Simulation summary

PBEsol predicts that Mn2PtGa (space group Pmmm, orthorhombic) has an enthalpy of formation of -0.24 eV/atom.

PBE gives NbCrSi (space group P-62m) (+0.8% uniaxial strain along [11-20]) a DOS near E_F (about ±0.2 eV) of 0.550 states/eV per atom, an E_strained − E_unstrained of 0.659 meV per atom and a uniaxial normal stress (compression negative) of 2.096 GPa.

LDA gives BiSbTe3 (space group R3m, rhombohedral) a frequency of the lowest Γ-point optical mode (negative values denote imaginary frequencies) of 47.61 cm⁻¹.

PBE+D4 gives In2AlP2As (space group P3m1, trigonal) an electron effective mass of 0.08 m0.

PET-MAD-S 1.6 (machine-learned potential) gives TiSn3S8 (space group R-3m, rhombohedral) a VRH shear modulus G of 28.06 GPa, a VRH-averaged elastic modulus E of 70.17 GPa, an elastic stiffness c11 of 87.72 GPa, an elastic stiffness c12 of 28.94 GPa, an elastic stiffness c13 of 23.00 GPa and an elastic stiffness c33 of 96.34 GPa.

PBEsol predicts that Zn4S3O (space group Cm) has an average volume per atom of 17.2 Å³ per atom.

r2SCAN predicts that GdLaPd4 (space group F-43m, cubic) (+2% biaxial strain in the (001) plane) has a net magnetic moment μ of 1.19 μB/atom.

rigid-ion Morse (force field) gives SnSi2O6 (space group C222, orthorhombic) an average volume per atom of 16.8 Å³ per atom.

Measurements on unstrained AlSb (F-43m) find a Poisson's ratio of 0.26 (polycrystal, 298 K), a longitudinal speed of sound of 4.91 km/s, a transverse speed of sound of 2.84 km/s and a Debye temperature of 292 K. PBEsol predicts that AlSb (on the lattice of GaSb) has a Voigt-Reuss-Hill Poisson ratio ν_VRH of 0.289, a longitudinal acoustic velocity (polycrystalline average) of 4.760 km s⁻¹, a shear sound speed (polycrystalline) of 2.595 km s⁻¹ and a Debye characteristic temperature from elastic data of 282.0 K.

PBE+D3(BJ) predicts that InGa3Te4 (space group P3m1) (+2% uniaxial strain along [1-100]) has a ⟨ε_⊥⟩ of -0.514 %.

optB88-vdW predicts that AgCu2Al (space group R3m) has a DOS near E_F (about ±0.2 eV) of 0.275 states/eV per atom.

HSE06@PBE gives CsRbPtI6 (space group F-43m, cubic) (-2.4% biaxial strain in the (111) plane) a calculated minimum direct band gap of 1.125 eV.